Calculated properties

Within DFT (r2SCAN), the (11-21) surface of samarium silver silicide SmAgSi [P-62m] (AgSi termination above Sm) is found to have a WF of 3.6 eV. Within DFT (r2SCAN), the (0 0 1) surface of intermetallic YPdSn [Pnma] (PdSn termination above Y) is found to have a WF of 4.5 eV. The (02-21) surface of Sr3CaIrO6 [R-3c] (ending in O over SrCaO (out of SrCaO2) and O) was studied in DFT (r2SCAN), where its WF equals 2.9 eV. The (10-10) surface of yttrium copper silicide YCuSi [P63/mmc] (half a plane of Y termination above CuSi) was studied in DFT (r2SCAN), where its WF equals 2.3 eV. Within DFT (r2SCAN), the (0 1 0) surface of intermetallic Tb2Ni2In [Cmmm] (In termination above Tb) is found to have a WF of 4.2 eV. The (001) surface of Sc5Ag4Zn [P4/mmm] (ending in Ag over Sc, Ag, Sc, Ag, Sc and Zn) was studied in DFT (r2SCAN), where its WF equals 4.1 eV. The (10-10) surface of intermetallic Ti3IrPtIn3 [P-6] (half a plane of TiIn termination above In and Pt) was studied in DFT (r2SCAN), where its WF equals 4.2 eV. Within DFT (r2SCAN), the (1 0 0) surface of intermetallic PdPtAgZn [P4mm] (PdPt termination above AgZn) is found to have a WF of 4.5 eV. Within DFT (r2SCAN), the (1 1 1) surface of inverse perovskite Sc3AlC (C termination above Sc3Al) is found to have a WF of 4.7 eV. The (111) surface of TiFeSb [F-43m] (ending in Ti over Fe) was studied in DFT (r2SCAN), where its WF equals 3.3 eV. The (0 1 0) surface of rhodium gallium arsenide Rh5Ga2As [Pbam] (Rh termination above Ga) was studied in DFT (r2SCAN), where its WF equals 4.7 eV. The (001) surface of SrMgAu2Ga [I-4m2] (ending in half a plane of Au over MgGa) was studied in DFT (r2SCAN), where its WF equals 4.2 eV.